DFT results

Formula & System & Functional & Remark & Result \\
\hline
clean Rh(111) & Cl atom (bonded to Ga) of intact adsorbed GaCl3, coverage 1.01 per nm² & r²SCAN on r²SCAN+rVV10 geometries & at best metastable, as a reacted form is lower; a charge-transfer final state, so the main line may lie higher & Bader charge of Cl (with the core hole, counting its charge) 0.07 e; adsorbate's gain of Bader electrons with the core hole (which overstates the charge transfer) 0.68 \\
(2×1)-reconstructed Ge(100) surface with one Ge–SH and one Ge–H per dimer, all Ge–SH on the same side of the row & Cl atom (in ClMoO2; bonded to Mo) of the adsorbed product of the step S-H* + MoO2Cl2 → S-MoO2Cl* + HCl, coverage 0.78 per nm² & r²SCAN on r²SCAN+rVV10 geometries & the product may have lower forms; less sure, as electrons probably drifted into a level that the hole pulls down & Bader charge of Cl (with the core hole, counting its charge) 0.06 e; adsorbate's gain of Bader electrons with the core hole (which overstates the charge transfer) 0.37 \\
NiSi(010) (clean surface, Pnma indexing, b = shortest axis) & Cl atom (bonded to W) of intact adsorbed WCl5, coverage 0.89 per nm² & r²SCAN on r²SCAN+rVV10 geometries & the thin slab distorts; the surface is metastable, as it has a lower form; at best metastable, as a reacted form is lower; a charge-transfer final state, so the main line may lie higher & Bader charge of Cl (with the core hole, counting its charge) 0.02 e; adsorbate's gain of Bader electrons with the core hole (which overstates the charge transfer) 0.87 \\
zinc-blende ZnSe & Cl-vacancy pair (ClSe–VZn), charge -1, atom: Cl with 3 Zn at 2.47 to 2.48 Å, part of the defect & r2SCAN & - & Bader charge of Cl (ground state) -0.64 e \\